Formula & Symmetry & System & Functional & Remark & Result \\
\hline
InGaZnO$_4$ (amorphous) & - & O atom (bonded to 3 In and 1 Ga at 1.87 to 2.47 Å), pristine structure from quench run 5 & r2SCAN with semicore states & such values missed their lab check; a learned potential made the glass & quadrupole coupling C_Q of ¹⁷O 2.92 MHz \\
HfO2 on In-terminated InAs(001) & - & mean line of the regular As atoms inside the InAs in a stack & r2SCAN ΔSCF on HSE06 geometries & one small model of the interface & difference of the As 3d binding energy from that of gaseous AsH3 (the solid's counted from the valence band maximum of InAs, and the gas's from the vacuum level) -8.55 eV \\
clean W(110) & - & reaction Mo(CO)6 → Mo(CO)5* + CO* at a full inhibitor layer of butylphosphonic acid (bound by BuPO3H2 → PC4H10O3* + ½ H2; 5.4 per nm²), less one molecule per cell,, surface cell area 1.48 nm², p = 10 Pa & transition-state theory on rev-vdW-DF2//r2SCAN+rVV10 & not checked against measurements; a higher saddle may lie on the way; from a constrained structure, not a true saddle; the inhibitors move aside, over an unknown barrier; the reference layer relaxed to a lower form; with estimated vibrations & log10 of the rate constant of the reaction from the adsorbed state in s⁻¹ (250 °C) -16.8 \\
amorphous indium zinc oxide with an atomic In:Zn ratio of 2:1 & - & In atom (with a share of the trapped electrons; neighbours O at 2.15, 2.18 and 2.36 Å; H at 1.99 Å; nearest metal Zn at 2.87 Å; 1.85 Å from the defect) at an O vacancy holding one H (charge -1; as H on metal; the missing O was bonded to 3 In and 1 Zn; nearest metals In at 1.8 Å, In at 2.0 Å, Zn at 2.1 Å, In at 3.2 Å and In at 3.4 Å) & r2SCAN ΔSCF & not checked against measurements; a learned potential made the glass; it may ionize in a larger cell; metals trap two of the electrons, and in HSE06 such forms are almost never as stable as charge +1; includes a lasting rearrangement of the glass; without the cell's charged background, about 0.2 eV higher per unit of positive charge & core-level In 3d binding-energy shift (relative to its element's mean in the defect-free film) -0.43 eV \\
the aqueous oxidation of the Ge-H bond of GeH(SiH3)F-H (a cluster model of SiGe) by H2O2 & - & 3 further explicit waters, etchant at 1 mol/L, an alternative to the lowest path found, one-step oxidation & LC-ωPBE-D3(BJ)/SMD//B3LYP-D4 & this method missed its lab check; ωB97M-V's barriers for Ge and SiGe are far above those from measured etch rates & Gibbs energy barrier at 25 °C (largest rise from the reactants or any minimum reached first) 196.0 kJ/mol \\
monoclinic HfO$_2$ & - & C atom occupying an O lattice site (CO), O site with 3 Hf ligands, mean bond length 2.08 Å, net spin moment 1 μB when the charge is +3 and 0 μB when it is +2 & HSE06 & it has rearranged away from the named sites; one charge is never the lowest (negative U); the spin is unsure; such values missed their lab check & relaxation energy (charge +3, from the geometry of charge +2) 1.19 eV; Huang Rhys factor (charge +3, from the geometry of charge +2) 28; effective phonon energy (charge +3, along the +3/+2 configuration coordinate) 38 meV; relaxation energy (charge +2, from the geometry of charge +3) 1.11 eV; Huang Rhys factor (charge +2, from the geometry of charge +3) 27; effective phonon energy (charge +2, along the +3/+2 configuration coordinate) 35 meV \\
nitrogen replacing one host atom in the outermost plane of the iridium (111) surface & - & N does not stay on-site when relaxed & rev-vdW-DF2 & metastable, as the impurity lies lower away from the site & height of N above the clean surface's top atoms 1.20 Å; displacement of N from the lattice site 2.22 Å; distance from N to the nearest Ir 1.85 Å; Bader charge of N -0.59 e; largest displacement of a host atom 0.13 Å \\
clean Si-Co-Si trilayer-terminated CoSi$_2$(111) & - & surface Si atom (bonded to 3 Co and 2 Si, and to O of the adsorbate; level with the adsorbate-free surface's top heavy atom) beside intact adsorbed N2O, at a coverage of 0.91/nm² & r2SCAN+rVV10 & at best metastable, as a reacted form is lower & shortest bond length Si-Co 2.22 Å; longest bond length Si-Co 2.34 Å; bond length Si-Si 2.58 Å; bond length Si-O (to the adsorbate) 1.75 Å \\
the gas-phase silylation In(CH3)3 + SiH4 → In(SiH3)(CH3)2 + CH4 & - & - & ωB97M-V//ωB97X-D3(BJ) & not checked against measurements & activation enthalpy at 298 K (from separated reactants, singlet path) 155.3 kJ/mol \\
the gas-phase dissociation AlCl(SH)⁻ → AlCl + SH⁻ & - & - & ωB97M-V//ωB97X-D3(BJ) & not checked against measurements & dissociation energy at 0 K 1.80 eV \\
Kr + Kr system (two neutral atoms in free space) & - & unrestricted formalism, lowest electronic state obtained & scalar-relativistic r2SCAN & - & expectation value of S² (1.3 Å apart) 0.00; expectation value of S² (1.4 Å apart) 0.00; expectation value of S² (1.5 Å apart) 2.00; expectation value of S² (1.6 Å apart) 0.00; expectation value of S² (1.8 Å apart) 0.00; expectation value of S² (2 Å apart) 0.00 \\
a-Si$_3$N$_4$ with 4.3 NH$_2$/nm² and 4.3 NH/nm² & - & reaction [CH3O3S]* + MoO2Cl2 → Cl* + [CH3O3S]MoO2Cl at a full inhibitor layer of methanesulfonic acid (bound by MeSO3H + NH2* → CH3SO3* + NH3; 3.4 per nm²), less one molecule per cell,, surface cell area 1.16 nm², p = 10 Pa & transition-state theory on r2SCAN+rVV10 & not checked against measurements; its edge-sharing tetrahedra may be unusually reactive; one patch of a glass that a learned potential made; the slab has a lower form; with estimated vibrations & log10 of the prefactor of the reaction from the adsorbed state in s⁻¹ (400 °C) 13.2; log10 of the rate constant of the reaction from the adsorbed state in s⁻¹ (400 °C) -5.3 \\
gas-phase dissociative electron attachment e⁻ + Hacac → CH3C(CH)OH + CH3CO⁻ & - & parent molecule: acetylacetone (enol) & r2SCAN-D4//ωB97X-D3(BJ) & not checked against measurements & thermochemical threshold energy at 0 K 4.35 eV \\
V_O–H complex near the a-Al$_2$O$_3$/a-InGaZn$_4$O$_7$ interface & - & z = 6.4 Å into amorphous InGaZn$_4$O$_7$, with z = 0 at interface 1 & HSE06 & one site in one model; a lower structure may be missing; the passivant doesn't stay bonded at the defect; includes a wider rearrangement of the stack; not checked against measurements & binding energy (positive if bound) relative to a free H atom (charge +2 before and after) 2.97 eV; binding energy (positive if bound) relative to a free H atom (Fermi level at the VBM of amorphous InGaZn4O7) 5.35 eV; binding energy (positive if bound) relative to a free H atom (Fermi level at mid-gap of amorphous InGaZn4O7) 4.12 eV \\
alpha-Al2O3 & R-3c & Mg on Al's site next to interstitial H, charge +2, C1 symmetry, atom: the defect's H, with 1 O as neighbours & r2SCAN & - & single-atom (Einstein) wavenumber (stiffest axis, with all other atoms held) 3036 cm-1; single-atom (Einstein) wavenumber (middle axis, with all other atoms held) 1237 cm-1; single-atom (Einstein) wavenumber (softest axis, with all other atoms held) 1018 cm-1 \\
step AlF* + H* ⟶ HF* + Al* on the mixed Al/Ni-terminated NiAl(110) slab & - & - & r2SCAN+rVV10//rev-vdW-DF2 & this method puts whole depositions too far uphill & reaction energy (each species adsorbed separately) 2.72 eV \\
gas-phase dissociative ionization e⁻ + Mo(dmae) → Mo⁺ + dmae + 2 e⁻ & - & dmae: 2-dimethylaminoethoxo & B2GP-PLYP-D3(BJ)//ωB97X-D3(BJ) & not checked against measurements & thermochemical threshold energy at 0 K 10.51 eV \\
transition state (TS) of HfI$_4$(g) + cyclo[OSiH$_2$OSiH$_2$](g) → Hf(OSiH$_2$OSiH$_2$I)I$_3$(g) & - & singlet path; second reactant: a molecular model of a siloxane ring of two Si; surface modeled: silica & ωB97X-D3(BJ) & - & Hf-I distance (breaking bond) 2.88 Å; Hf-I Mayer bond order (breaking bond) 0.59; Si-O distance (breaking bond) 2.00 Å; Si-O Mayer bond order (breaking bond) 0.48; Hf-O distance (forming bond) 2.04 Å; Hf-O Mayer bond order (forming bond) 0.67 \\
the reactant complex of the gas-phase ligand exchange GaF3 + SiH2Cl2 → GaHF2 + SiHCl2F & - & singlet & ωB97X-D3(BJ) & - & Si-F distance (bond that the reaction forms) 2.63 Å; Si-F Mayer bond order (bond that the reaction forms) 0.10 \\
TaCl$_5$* + SiI$_3$* → TaCl$_4$* + SiClI$_3$* on TaSi$_2$(10$\bar{1}$2) (Si termination) & - & - & harmonic transition-state theory on RPBE//rev-vdW-DF2 & further bonds break past the saddle & log10 of the forward rate constant in s⁻¹ (200 °C, per site at unit coverages) -0.6; log10 of the forward rate constant in s⁻¹ (300 °C, per site at unit coverages) 1.7; log10 of the forward rate constant in s⁻¹ (400 °C, per site at unit coverages) 3.3; log10 of the backward rate constant in s⁻¹ (300 °C, per site at unit coverages) 6.6 \\
ZrO$_2$:(Y,Ta) in the polar Pca2₁ phase, on 6.25% and 6.25% of cation sites respectively & - & film orientation (001), biaxial strain +2%, one Zr$_{28}$Y$_2$Ta$_2$O$_{64}$ SQS, switching path: uniform, via Pbcm, oxygen through the cation planes & LDA & not checked against measurements & switching barrier 127.4 meV per formula unit; energy of the reversed state relative to the start, with the dopants left in place -0.5 meV per formula unit; spontaneous polarization (half the charge switched along c) 67.9 μC/cm² \\
an isolated pair of neutral Sc and Ni atoms & - & lowest electronic state found, head-on collision, by centre-of-mass energy & scalar-relativistic LDA & not checked against measurements & distance of closest approach (at 1 eV) 1.421 Å; distance of closest approach (at 3 eV) 1.373 Å; distance of closest approach (at 10 eV) 1.265 Å; distance of closest approach (at 30 eV) 1.109 Å; distance of closest approach (at 100 eV) 0.894 Å; distance of closest approach (at 300 eV) 0.695 Å \\
YGa6 & P4/nbm & r2SCAN structure & HSE06 + Boltzmann transport with a constant relaxation time & the same calculation in r2SCAN missed its lab check on Hall coefficients for a constant mean free path; so anisotropic that a polycrystal's value can lie far from the mean & ordinary weak-field Hall coefficient at 295 K (negative if electron-like) (field along a) -3.35 ×10⁻¹⁰ m³/C; ordinary weak-field Hall coefficient at 295 K (negative if electron-like) (field along c) 0.385 ×10⁻¹⁰ m³/C; ordinary weak-field Hall coefficient at 295 K (negative if electron-like) (averaged over directions) -2.10 ×10⁻¹⁰ m³/C \\
OH-terminated amorphous TiO$_2$ (4.1 OH nm⁻²) & - & reaction O-H* + Hf(MeCp)2Me(OMe) → O-Hf(MeCp)2Me* + MeOH (Hf(MeCp)2Me(OMe) = methoxo(methyl)bis(methylcyclopentadienyl)hafnium), surface cell area 1.46 nm², p = 10 Pa & transition-state theory on r2SCAN+rVV10 & this method missed its lab check on sticking probabilities; one patch of a glass that a learned potential made; with estimated vibrations & log10 of the net rate per site in s⁻¹, ignoring competing reactions (150 °C) 4.1; log10 of the net rate per site in s⁻¹, ignoring competing reactions (250 °C) 4.1; log10 of the net rate per site in s⁻¹, ignoring competing reactions (350 °C) 4.0; log10 of the net rate per site in s⁻¹, ignoring competing reactions (450 °C) 3.6 \\
rutile SnO$_2$ & - & Hf atom occupying a Sn lattice site (HfSn), charge 0, atom: O with 2 Sn at 2.05 to 2.07 Å and 1 Hf at 2.08 Å, 2.1 Å from the defect & PBEsol ΔSCF on r2SCAN geometries & such values missed their lab check & core-level O 1s binding-energy shift (relative to the perfect crystal) -0.13 eV \\
Ni$_2$AuSn$_4$ & R$\bar{3}$m & after r2SCAN structural relaxation & PBEsol + Boltzmann transport with a constant mean free path & not checked against measurements & transverse orbital magnetoresistance Δρ/ρ (averaged over three axes, with field times mean free path at 100 T nm) 1.9 %; transverse orbital magnetoresistance Δρ/ρ (averaged over three axes, with field times mean free path at 1000 T nm) 50 %; longitudinal orbital magnetoresistance Δρ/ρ (averaged over three axes, with field times mean free path at 100 T nm) 1.2 %; longitudinal orbital magnetoresistance Δρ/ρ (averaged over three axes, with field times mean free path at 1000 T nm) 27 % \\
V_O plus 2 N replacing 2 neighboring O, near the a-Al$_2$O$_3$/a-InGaZnO$_4$ heterointerface & - & z = 2.0 Å into amorphous Al$_2$O$_3$, with z = 0 at interface 1 & HISS & one site in one model; a lower structure may be missing; includes a wider rearrangement of the stack; not checked against measurements & passivation reaction energy (negative if exothermic) exchanging atoms with N2 molecules and O2 molecules (Fermi level at mid-gap of amorphous InGaZnO4) 7.97 eV \\
α-quartz SiO2 & P3221 & Al on Si's site next to Ge on Si's site, charge 0, spin 1/2, about C1 symmetry, nucleus: Al with 4 O at 1.69 to 1.84 Å, part of the defect, 1.84 Å from the atom with the most spin & HSE06 & HSE06, which gave the structure, may spread the hole too far; the isotropic part lacks core polarization & isotropic ²⁷Al hyperfine coupling a -24.3 MHz; axial ²⁷Al hyperfine coupling b (A∥ = a + 2b) 0.79 MHz \\
lone Ru adatom on the Ge-alloyed Mo(110) surface, with Ge in 25% of top-layer sites & - & - & r2SCAN+rVV10 & the added element's arrangement is assumed & energy change on exchange with a surface atom -0.925 eV \\
Ca5Ge3 & I4/mcm & r2SCAN structure & r2SCAN + spin-orbit coupling + Boltzmann transport with a constant mean free path & the same calculation in r2SCAN missed its lab check; the structure isn't fully relaxed; its Fermi surface is small, so slight doping could change this greatly; a component's sign depends on the scattering that is assumed & ordinary weak-field Hall coefficient at 295 K (negative if electron-like) (field along a) 24.5 ×10⁻¹⁰ m³/C; ordinary weak-field Hall coefficient at 295 K (negative if electron-like) (field along c) -93.8 ×10⁻¹⁰ m³/C; ordinary weak-field Hall coefficient at 295 K (negative if electron-like) (averaged over directions) -14.9 ×10⁻¹⁰ m³/C \\
Ni$_2$Si & Pnma & off-stoichiometric, +0.2 at.% Ni & RPBE + dilute-defect thermodynamics & the same calculation in r2SCAN missed its lab check on diffusion in compounds; a lower path may exist & effective activation energy at 300 °C of diffusion by the divacancy, formation plus migration (along b) 2.23 eV \\
Si & - & Fe–H defect pair (Fe$_{i}$–H$_{i}$), charge +2, spin 3/2, about Cs symmetry, nucleus: Si with 4 Si at 2.36 to 2.41 Å and 1 Fe at 2.77 Å, 2.77 Å from the atom with the most spin, mean of 2 alike & HSE06 & the isotropic part lacks core polarization & isotropic ²⁹Si hyperfine coupling a -5.01 MHz; axial ²⁹Si hyperfine coupling b (A∥ = a + 2b) -0.32 MHz \\